[r²SCAN+rVV10] non-crystalline SiBCN with 8 atom % H (represented by Si28B24N54C8H10), one Xe atom (remark: not checked against measurements; the glass is a bond-switching model; in some cells counted from a lower form of the glass, or what the saddle joins is unconfirmed, or a structure isn't fully relaxed, or the barrier is only a lower bound for its path, or one of the path's saddles is unconfirmed, so the barrier may be too low): 5-cell median of the bottleneck energy on the easiest diffusion path through the glass, relative to the most stable site = 3.61 eV, ZPVE-corrected diffusion energy barrier (top of the easiest percolation path through the glass, lowest-energy site taken as zero, median over 5 cells) = 3.62 eV